Calculated properties

1. *(CH3)2NNH2 → *CH3N(CH2)NH2 + *H on CH2CHCH2*-precovered Ir(111), 2.9 CH2CHCH2* nm⁻², surface cell area 1.03 nm²: harmonic transition-state theory on r²SCAN+rVV10//rev-vdW-DF2 (remark: the same calculation in rev-vdW-DF2 missed its lab check on clean surfaces' barriers; the layer rearranges into a higher form than its reference, and a lower one may exist; any barrier to entering the layer is left out; may be too fast, as any rise to the separated fragments isn't counted) log10 of the reactive uptake coefficient at 300 °C, excluding site blocking by the layer 0.0
2. the reaction Ru(cymene)(chd)* → Ru(chd)* + cymene* on Ru(0001) precovered with 5.0 O per nm², 1.59 nm² cell, chd: 1,3-cyclohexadiene, cymene: p-cymene: harmonic transition-state theory on optB88-vdW//rev-vdW-DF2 (remark: the same calculation in rev-vdW-DF2 missed its lab check on clean surfaces' barriers; any barrier to entering the layer is left out; DFT didn't follow the whole path; may be too fast, as any rise to the separated fragments isn't counted) log10 of the reactive uptake coefficient at 300 °C, excluding site blocking by the layer -1.8
3. CH3CH2OH* dissociation to CH2CH2OH* and H* on the PhEt-covered Mo(110) surface (1.7 PhEt/nm²), 1.75 nm² cell, PhEt: ethylbenzene: harmonic transition-state theory on rev-vdW-DF2 (remark: this method missed its lab check on clean surfaces' barriers; the search may have missed a lower arrangement of the layer; any barrier to entering the layer is left out) log10 of the reactive uptake coefficient at 300 °C, excluding site blocking by the layer -3.3